First-principles data

Formula	Method	Remark	Result
CH2NCHC* on Co/Si-terminated CoSi(100)	RPBE//rev-vdW-DF2	the same calculation in rev-vdW-DF2 missed its lab check	reaction energy to form it from the gases CH4, NH3 and H2 5.53 eV
CH3C(N)NCO adsorbed on Cu(111)	r2SCAN+rVV10//rev-vdW-DF2	the same calculation in rev-vdW-DF2 missed its lab check	formation energy relative to CH4(g), NH3(g), H2O(g) and H2(g) 5.71 eV